DFT results

- Nb5TiSi3 in R3: HSE06 average DOS within approximately ±0.2 eV of the Fermi level 0.365 states/eV per atom
- Bi2CuAgO2Se2 in P-4m2: HSE06 theoretical band gap E_g 1.1 eV